Calculated properties

r2SCAN predicts that orthorhombic Ti₇Hf₆B₁₆ (Immm) has a mean atomic volume of 10.9 Å³/atom.